Simulation summary

Crystal, Symmetry, Case, Theory, Remark, Result
HgGaTe2, R-3m, on the lattice of InGaTe2, RPBE, doubtful, mean density of states in a window of roughly ±0.2 eV centred on E_F 0.217 states/eV per atom
CuO₄Sn₃, "P4mm, no. 99", +2% equibiaxial strain in (001), rev-vdW-DF2, -, mean density of states in a window of roughly ±0.2 eV centred on E_F 0.243 states/eV per atom; energy relative to the unstrained structure 7.437 meV/atom; mean in-plane normal stress in the tension-positive convention 3.524 GPa